| formula | symmetry | system | functional | remark | result |
|---|---|---|---|---|---|
| zirconium mononitride (ZrN) | Fm-3m, #225 | S randomly substituted for N, 6% of N sites, equivalent to 2.9 per 100 total lattice sites | PBEsol | - | electronic density of states at the Fermi energy, N(EF) 0.33 states/(eV atom) |
| trinickel silicide (Ni3Si) | Pm-3m, #221 | Li_Si, chemical potentials bounded by the elemental phases or spontaneous vacancy formation, competing compounds not considered | r2SCAN | not checked against measurements | solution energy of Li under Ni-rich conditions, relative to bulk Li 0.23 eV; solution energy of Li under Si-rich conditions, relative to bulk Li 1.97 eV |
| rutile (titania) | - | Zn_Ti, charge -1, spin 1/2, about Cs symmetry, nucleus: Ti with 6 O at 1.92 to 2.03 Å, 4.52 Å from the atom with the most spin, mean of 2 alike | DD-PBE0 on HSE06 geometries | this charge is never the stable one | ⁴⁷Ti Fermi contact term a_iso -0.29 MHz; dipolar hyperfine constant T for ⁴⁷Ti (A∥ = a_iso + 2T) -0.18 MHz; e²qQ/h of ⁴⁷Ti -18.1 MHz; integrated spin magnetization in the atom's Voronoi volume 0.000 electrons |
| Si–N bond cleavage in the silicon nitride cluster model Si(NHSiH3)(NH2)2-NHSiH3 by HF with H3PO4 in aqueous solution | - | associative mechanism, 3 additional explicit waters, preformed etchant complex at 1 mol/L | ωB97M-V/SMD//B3LYP-D4 | this method missed its lab check; the change with temperature is unreliable; probably overstates the barrier, as another protonated group would leave first; ωB97M-V's Si-N barriers are far below those from measured etch rates | Gibbs free energy barrier at 80 °C (largest rise from the reactants or any preceding minimum) 29.8 kJ mol⁻¹; log10 of the per-bond transition state theory rate in s⁻¹ at 80 °C with 1 M preformed etchant complex 8.5; Gibbs free energy barrier at 160 °C (largest rise from the reactants or any preceding minimum) 34.8 kJ mol⁻¹; log10 of the per-bond transition state theory rate in s⁻¹ at 160 °C with 1 M preformed etchant complex 8.8 |
| Nb | Im-3m | free-standing 0.7 nm thick (110) film, 3 atomic layers, with 6.4 H atoms/nm² adsorbed in an ordered layer on the top face, 300 K, current along [001] | RPBE on rescaled r2SCAN geometries | not checked against measurements | Sharvin conductance per width GSh/W at a Fermi-level offset of -0.2 eV 12.9 G₀/nm; Sharvin conductance per width GSh/W at a Fermi-level offset of -0.1 eV 13.3 G₀/nm; Sharvin conductance per width GSh/W at a Fermi-level offset of +0.1 eV 11.9 G₀/nm; Sharvin conductance per width GSh/W at a Fermi-level offset of +0.2 eV 11.6 G₀/nm |
| cobalt substituted for titanium at the (101) twin boundary in C54-structured TiSi2 | - | ground-state site, one solute per 0.80 nm², lattice constants a < b < c | r2SCAN | - | shortest Co-Si distance from the solute 2.35 Å; shortest Co-Ti distance from the solute 3.03 Å; QTAIM charge of the Co solute -0.26 e; volume of the Voronoi polyhedron around the Co solute 13.3 Å^3 |
| polar orthorhombic (Pca21) Hf0.5Zr0.5O2 with Ce on 12.5% of the cation sites | - | (111) film at +2% biaxial strain, one quasi-random Hf14Zr14Ce4O64 cell, uniform polarization reversal with the polar and spacer layers swapping roles | r2SCAN+rVV10 | not checked against measurements | energy of the polarization-reversed state with respect to the starting state, for a fixed dopant arrangement 5.7 meV per formula unit; Ps along c (ΔP/2) 43.5 μC/cm²; out-of-plane component of the spontaneous polarization (Ps) 24.7 μC/cm² |
| RuAl(110)/Pca2_1-Hf0.5Zr0.5O2(001)/RuAl(110) heterostructure under short-circuit boundary conditions | - | 8-cation-plane ordered film, CsCl-type RuAl strained to the film lattice, abrupt single-domain model, cubic fluorite as the zero of polarization, 1/2 O added for every outermost cation at the top interface, P directed away from it | TASK on r2SCAN+rVV10 geometries | not checked against measurements | shift in the top-electrode electron injection barrier, referenced to the stoichiometric interface 0.04 eV |
| amorphous In-Ga-Zn oxide (In:Ga:Zn = 10:1:1) | - | In atom (bonded to 6 O; 3.67 Å from the defect) at an O vacancy (charge +2; the missing O was bonded to 4 In; nearest metals In at 2.0 Å, In at 2.2 Å, In at 2.3 Å, In at 2.3 Å and Ga at 3.4 Å) | r2SCAN | not checked against measurements; a learned potential made the glass; without the cell's charged background, about 0.2 eV higher per unit of positive charge; with the core hole its sign may differ | In 1s BE shift (initial state only) vs. mean In BE of the defect-free film -0.17 eV; In 1s binding energy shift in the initial-state approximation, relative to the same atom without the defect 0.05 eV |
| vitreous CaMgSi2O6 | - | one H2O molecule, most stable site in a single supercell, center 2.38 Å from the nearest unperturbed host atom, shortest guest–host distance d(H–O) = 1.68 Å | r2SCAN+rVV10 | not checked against measurements; a learned potential made the glass; bonds of the glass change; for the intact gas, which may also react with the glass | gas insertion energy E_ins (w.r.t. the free gas, negative for binding) -1.33 eV; zero-point energy (ZPE) contribution to the energy of solution 0.11 eV |
| tungsten monocarbide (WC) | P-6m2, #187 | gallium diffusion by exchange with a vacancy, occupying the W lattice site, associated with a missing W atom | r2SCAN | - | QB(Ga, TS) from Bader charge analysis 1.16 e; μ(Ga) at the transition state 0 μB; saddle-point relaxation volume 1.4 Å^3; minimum Ga-C distance at the transition state 2.22 Å; minimum Ga-W distance at the transition state 2.77 Å |
| wurtzite AlN doped with 8.33% Y on the cation sites | - | (0001) layer, 0% biaxial strain, one quasi-random Al44Y4N48 structure, lowest polarization-inversion path found with no constraint on the path, 48 formula units | HSE06 on r2SCAN+rVV10 geometries | - | computed band-gap energy (at the transition state) 4.62 eV |
| O vacancy decorated with 2 F atoms near the amorphous HfO2/amorphous SiO2 interface | - | at a depth of 2.7 Å in amorphous HfO2 from interface 1 | r2SCAN | one site in one model; includes a wider rearrangement of the stack; not checked against measurements | binding energy (positive if bound) relative to 2 separate atoms of interstitial F 4.7 Å into the amorphous HfO2, Fermi level at the CBM of amorphous HfO2 -0.03 eV |
| reaction Rh(MeCp)(chd)* + O* → Rh(cyclo[C(CH2)CHCHCHCH])(chd)* + OH* on Rh(211) precovered with 7.9 O per nm² | - | 1.78 nm² cell, chd: 1,3-cyclohexadiene | harmonic transition-state theory on optB88-vdW//rev-vdW-DF2 | the same calculation in rev-vdW-DF2 missed its lab check on clean surfaces' barriers; the layer rearranges into a higher form than its reference, and a lower one may exist; an adsorbate's ring lies on the surface, and has nearly left its metal; may be too fast, as any rise to the separated fragments isn't counted | 200 °C forward rate constant per site at unit coverages, log10(k/s⁻¹) 5.3; 300 °C forward rate constant per site at unit coverages, log10(k/s⁻¹) 6.6; 400 °C forward rate constant per site at unit coverages, log10(k/s⁻¹) 7.5 |
| ceria (cerium(IV) oxide) | - | Fe_i | HSE06 | - | shortest Fe–O separation, defect charge 0 2.20 Å |
| Zn/Ti co-substituted wurtzite AlN with cation-site fractions of 8.33% Zn and 8.33% Ti | - | biaxially strained (+2%) (0001) film, single Al40Zn4Ti4N48 SQS, coherent polarization reversal through the layered hexagonal phase | PBEsol | the same calculation in r2SCAN+rVV10 missed its lab check; real films switch at far lower fields | intrinsic coercive field from max. dE/dP along the path, forward switching 19.8 MV/cm; intrinsic coercive field for backward switching, from the steepest slope of the energy path 19.2 MV/cm |
| titanium trialuminide (TiAl3) | I4/mmm, #139 | D022 structure, shear on the (001) plane in the [110] direction, remaining stresses relaxed to zero | r2SCAN | not checked against measurements; approximate; only a few wavevectors were tested | ideal strength (true stress, limited by phonon instability) 16.4 GPa; γ_eng at first instability 20.5 % |
| the reaction Ir(hfac)(CO)2* + O* → Ir(hfac)(CO)* + CO2* on Ir(211) | - | hfac: hexafluoroacetylacetonate | harmonic transition-state theory on rev-vdW-DF2 | this method missed its lab check on barriers; only an estimate, as no saddle converged | 200 °C forward rate constant per site at unit coverages, log10(k/s⁻¹) -6.6; 300 °C forward rate constant per site at unit coverages, log10(k/s⁻¹) -3.2; 400 °C forward rate constant per site at unit coverages, log10(k/s⁻¹) -0.7; common logarithm of the rate constant of the back reaction in s⁻¹ per site, at 300 °C and unit coverages 1.6 |
| isolated Co adatom on Ru(0001) whose top layer contains Cr at a fraction of 1/4 | - | - | RPBE | the same calculation in r2SCAN+rVV10 missed its lab check on metal adatoms; the added element's arrangement is assumed | adatom adsorption energy, E_ads = E(slab+atom) − E(slab) − E(atom) -3.671 eV |
| adsorbate-free Cu (111) facet | - | surface Cu atom (bonded to 9 Cu, and to Si of the adsorbate; 0.1 Å above the adsorbate-free surface's top heavy atom; one of 3 alike) beside the adsorbed product of the step SiHMe3 → SiMe3* + H*, adsorbed at an areal density of 1.14/nm² | r2SCAN+rVV10 | the product may have lower forms | shortest Cu–Cu bond length 2.47 Å; largest bonded Cu–Cu distance 2.55 Å; Cu–Si(ads) bond length 2.57 Å |
| InN (10-10) surface, otherwise clean | - | reaction C2H5* + H* → C2H6(g) (recombinative desorption) at two top atoms that face each other across a trough (In-C2H5 and N-H), 1.61 nm² surface cell | r2SCAN+rVV10 | - | qB(reacting In, TS) 1.53 e; qB(reacting N, TS) -1.45 e; qB(reacting H, TS) 0.36 e; qB(reacting C, TS) -0.37 e |
| 4H-carborundum | - | B_C–Mg_Si, 4H polytype, charge 0, spin 1/2, on the hexagonal site of Si and the quasi-cubic site of C, about C1 symmetry, nucleus: Si with 4 C at 1.86 to 1.88 Å, 1.86 Å from the atom with the most spin | PBEsol on HSE06 geometries | this charge is never the stable one; the isotropic part lacks core polarization | A_iso(²⁹Si) 12.5 MHz; axial component b of the ²⁹Si hyperfine tensor (A∥ = a + 2b) 0.20 MHz |
| cubic Y2O3 | Ia-3 | Hf on Y's site next to N on O's site, in its lowest form at each charge | r2SCAN | not checked against measurements | relaxation volume at charge -1, Fermi level at the top of the valence band -2.4 Å^3; charge-state -1 relaxation volume, Fermi level pinned to the conduction band edge -6.7 Å^3 |
| the gas-phase insertion SiF4 + SiF2 → SiF3SiF3 | - | - | PBE0-D3(BJ)//ωB97X-D3(BJ) | the same calculation in ωB97M-V missed its lab check on activation energies | ΔH‡(298 K) relative to separated reactants on the singlet surface 66.8 kJ mol⁻¹ |